Crystal & Space group & System & Theory & Remark & Result \\
\hline
N-covered Ni(100) at a coverage of 8.3 N atoms/nm², starting from the clean surface & - & removal of one surface atom as Ni(g), cell area 0.96 nm² & RPBE//r2SCAN+rVV10 & not checked against measurements; an upper bound; its electronic state is in doubt & energy required for removal at the least strongly held site found, any ligands being taken from the surface 4.81 eV \\
gas-phase reaction SiF3(NSi2H6) → SiF3 + NSi2H6 & - & NSi2H6: disilylamido & a collision-limit estimate on CCSD(T)//PBE0-D3(BJ) & not checked against measurements & upper bound on log10(k∞/s⁻¹) at 200 °C -38.1; upper bound on log10(k∞/s⁻¹) at 300 °C -28.1; upper bound on log10(k∞/s⁻¹) at 400 °C -21.0 \\
a shorted capacitor of tetragonal (P4mm) PbTiO3 (001) between Pd(001) electrodes & - & 16 cation planes thick, ending in TiO2 below and PbO above, fcc Pd strained to fit the film, abrupt single-domain model, polarized toward the top interface & LDA on r2SCAN+rVV10 geometries & not checked against measurements & out-of-plane electric field E_film (negative if opposed to the polarization P) -1.4 MV/cm \\
ionizing collision of an electron with a free MoF2Cl3 molecule producing MoF2Cl2 + Cl⁺ + 2e & - & - & CCSD(T)//ωB97X-D3(BJ) & not checked against measurements; some of this molecule's thresholds have a large triples correction & thermodynamic energy threshold E_thr at 0 K 15.18 eV \\
gaseous TaI5 & - & name: tantalum pentaiodide & ωB97M-V//ωB97X-D3(BJ) & not checked against measurements; includes a large, rough spin-orbit shift & ionization energy without geometry relaxation 8.75 eV \\
Ni4YAs2 & P4_2/mnm & cell and coordinates from the r²SCAN meta-GGA & PBEsol + Boltzmann transport with a constant mean free path & the same calculation in r2SCAN missed its lab check & apparent Hall density at T = 295 K based on the magnitude of the average RH 5.64 ×10²² cm⁻³; Hall-effect mobility at 295 K per nm of carrier mean free path 0.651 cm²/(V s) \\
amorphous HfO2 on amorphous InGa3Zn2O8 & - & O atom (bonded to 2 Ga at 1.79 to 2.01 Å and 1 In at 2.14 Å; 3.7 Å from the defect's centre; 2.4 Å into the amorphous InGa3Zn2O8 from the interface) at an O vacancy (charge 0; 4.1 Å into the amorphous InGa3Zn2O8 from the interface) in a stack & HSE06 ΔSCF & atoms' shifts narrowly missed their lab check; one small model of the interface; includes a wider rearrangement of the stack & oxygen 1s binding energy minus its average over the interior of the amorphous InGa3Zn2O8 lacking the defect -0.92 eV \\
(Zn, Si)-codoped w-AlN with Zn on 8.33% and Si on 8.33% of cation sites & - & σ = 0, single SQS configuration, Al40Zn4Si4N48 & r2SCAN+rVV10 & - & N effective coordination number 3.9; mean bond length at N sites 1.878 Å \\
gas-phase ion-pair formation e⁻ + SiMe2(NCO) → SiMe2⁺ + NCO⁻ + e⁻ & - & - & B2GP-PLYP-D3(BJ)//ωB97X-D3(BJ) & not checked against measurements & thermodynamic energy threshold E_thr at 0 K 8.30 eV \\
gas-phase reaction TaCl4(OEt) → TaCl3(OEt) + Cl & - & - & PBE0-D3(BJ) & - & d(Ta-Cl) to the leaving ligand in the reactant 2.345 Å; total Wiberg-Mayer bond order to the leaving ligand 0.86; relaxed force constant of the bond that breaks 197 N/m; atoms-in-molecules (AIM) charge on the leaving ligand in the reactant -0.59 e; unrelaxed electronic dissociation energy 464 kJ mol⁻¹ \\
V_N near the Al2O3/GaN(0001) interface & - & d = 0.9 Å from interface 2 into GaN, (000-1) N-face of GaN abutting Al2O3, NN: 1 Al + 3 Ga & HSE06 & one site in one model & net magnetic moment (spin only) in charge state 0 1 Bohr magnetons; shortest Ga-Ga distance across the vacancy in charge state 0 2.73 Å; largest atomic Hirshfeld spin population, on Ga, charge state 0 0.27 Bohr magnetons \\
SiBr4 adsorbed on hydroxylated monoclinic ZrO2(-111) with 4.5 × 10¹⁴ bridging OH per cm² & - & intact molecule, surface coverage 0.75 nm^-2 & rev-vdW-DF2//r2SCAN+rVV10 & not checked against measurements; partly dissociated, with a bond stretched by over 18%; a bond of the surface opens & binding energy to the surface (negative if bound) -1.85 eV \\
AlN(0001) with 75% of the top-layer Al atoms terminated by OH and 25% by H2O & - & etch step *Al + *OH + HF(g) + NH3(g) → *Al-F + H2O(g) + NH3(g) (HF turning OH into H2O, with NH3 as the proton's relay), in-plane cell area of 1.00 nm² & r2SCAN+rVV10 & other bonds change too; the polar slab has an unscreened field; the saddle covers only a later part of the step; the surface is metastable, as it has a lower form; charges from the smooth valence density & net Bader charge on the O atom involved in the reaction at the transition state -1.46 e; net Bader charge on the F atom involved in the reaction at the transition state -0.82 e; net Bader charge on the N atom involved in the reaction at the transition state -1.28 e \\
monoclinic Ga2O3 & - & complex formed by the Ga self-interstitial and a substitutional Mg impurity at the Ga site, charge +2, on the Ga site with 4 O at 1.84 to 1.87 Å and the Ga site with 6 O at 1.94 to 2.07 Å, atom: Mg with 6 O at 1.85 to 2.46 Å and 1 Ga at 2.55 Å, part of the defect & r2SCAN & - & Mg Bader charge q (ground state) 1.67 e \\
the gas-phase reaction Hf(NEt2)(OMe)3 → Hf(NHEt)(OMe)3 + C2H4 & - & - & transition-state theory on ωB97M(2)//PBE0-D3(BJ) & not checked against measurements & log10(k∞/s⁻¹) at 200 °C -17.6; log10(k∞/s⁻¹) at 300 °C -12.2; log10(k∞/s⁻¹) at 400 °C -8.4 \\
β-Si3N4(0001) covered with NH2 (6.0 nm⁻²) and NH (6.0 nm⁻²) & - & band of the antisymmetric N-H stretch of hydrogen-bonded NH2 bonded to Hf and Si (one mode per cell) at the reacting site after the step N-H* + Hf(OMe)4 → N-Hf(OMe)3* + MeOH, simulation cell of 1.5 nm² & PBEsol & the product may have lower forms & average length of the stretching bonds 1.030 Å \\
thermal ALD of NiAl on Al/Ni-terminated NiAl(110) from Ni(CO)4, then AlH(CH3)2 & - & doses: 10 Pa for 2 s then 100 Pa for 10 s, with 5 s purges & a mean-field microkinetic model on r2SCAN+rVV10//rev-vdW-DF2 (worse than guessing on published processes) & this model missed its lab check; growth from the precursor alone may be false; the model has no sink for the precursor's carbon, so any that stays limits growth; saturation is unsure, as dense layers rebuild the surface; unlimited, CVD-like growth from an endless supply of gas, off the film's composition, with solid C favoured & net growth per cycle (GPC) of Al at 100 °C 0.00 atoms/nm²; net growth per cycle (GPC) of Ni at 100 °C 1.1 atoms/nm²; net growth per cycle (GPC) of Al at 200 °C 0.00 atoms/nm²; net growth per cycle (GPC) of Ni at 200 °C 120 atoms/nm² \\
gaseous TiEtCl⁻ & - & quartet, rearranged, anion of: chloro(ethyl)titanium & ωB97M-V//ωB97X-D3(BJ) & the doublet is spin-contaminated, so the true gap may differ much; a ground state's spin is unsure & electronic spin-state splitting E_doublet − E_quartet 0.05 eV \\
gas-phase reaction GeF4 + NH3 → GeF3(NH2) + HF & - & - & r2SCAN-D4//PBE0-D3(BJ) & not checked against measurements; the barrier from the reactants' complex may be much higher & enthalpy of activation at 298 K (one step, relative to separated reactants) 25.1 kJ mol⁻¹ \\
isolated Sr atom on unsupported graphene with a 21.8° tilt GB made up of five- and seven-membered rings & - & - & rev-vdW-DF2 on r2SCAN+rVV10 geometries & the same calculation in r2SCAN+rVV10 missed its lab check & −ΔE_ads at the most stable site, relative to the free atom 1.60 eV; ETS (through-sheet penetration, free atom = 0) 9.44 eV; relative energy of the deepest site (zero: adatom on pristine sheet) -0.67 eV; transition-state energy for passing through the sheet, relative to an adatom on the pristine sheet 10.37 eV \\
GaYI & P-3m1 & cell and coordinates from the r²SCAN meta-GGA & LAK & without dispersion, so weakly bound layers or chains may lie too far apart & ρλ along the a axis at constant λ 82.3 ×10⁻¹⁶ Ω m²; product of bulk resistivity and electron mean free path for current along c, with constant mean free path 266 ×10⁻¹⁶ Ω m²; ρ0λ from the directionally averaged conductivity in the constant-mean-free-path approximation 107 ×10⁻¹⁶ Ω m² \\
borosilicate glass with an atomic ratio B:Si = 4:15 (modeled as Si30B8O72) & - & reaction B-O + HF → B-F + H-O of one molecule with one B-O bond, activated complex at one representative 1.36 Å bond, target B linked to 3 O, leaving-group O linked to 1 B and 1 Si at 143° to that bond & r2SCAN+rVV10 & the glass is a bond-switching model & imaginary wavenumber ν̃‡ with the spectator glass atoms fixed 917 1/cm; B–O distance (attacked atom to leaving atom) 1.52 Å; d(B–F) between the attacked atom and the F from the molecule 1.68 Å; distance between the F of the molecule and the transferred H 1.16 Å; O(leaving)–H(transferred) distance 1.23 Å \\
4H-SiC & P63mc & F on C's site next to P on Si's site, in its lowest form at each charge & HSE06 & not checked against measurements & P_min (q = 0), lowest principal value of the elastic dipole tensor Pij (P > 0 for expansion) -12.9 eV; median of the three elastic dipole tensor eigenvalues for the defect with charge 0 (positive when the crystal tends to expand) 10.9 eV; largest eigenvalue of the defect force-dipole tensor at charge 0 (positive when the defect expands the lattice) 25.7 eV \\
low-cristobalite SiO2(101) carrying 4.9 single silanol (≡Si–OH) sites per nm² & - & etch step (*O)3Si(CH3) + HF(g) → (*O)2SiF(CH3) + *OH (HF breaking the Si-O back bond), in-plane cell area of 1.63 nm² & HSE06-D3(BJ)//r2SCAN+rVV10 with a ωB97M-V cluster correction & not checked against measurements & pre-reaction adsorption energy (negative = favorable) -0.59 eV; relative energy of the product (separated reactants = 0) 0.58 eV \\